DFT results

We ran PBEsol on hexagonal Pd3Au3Ga2(10-10) surface in P-62m (d_slab = 12.2 Å) and found that its average DOS within approximately ±0.2 eV of the Fermi level is 0.416 states/eV per atom.